* IrAgCu6 (space group P4/mmm), neutral Cu-on-Ag antisite, 32-atom cell, from the pure elements: r2SCAN E_form -0.22 eV
* NiCu2Al3 (space group P4/mmm): r2SCAN unit-cell parameter a 2.903 Å, c 8.883 Å, crystallographic density D_x 5.916 g/cm^3, ⟨d_NN⟩ 2.513 Å, minimum interatomic distance 2.478 Å